Task: estimate the r2SCAN result for the (111) surface of Hf8C2O (C2/m).
Answer: γ_surf 2.11 J m⁻²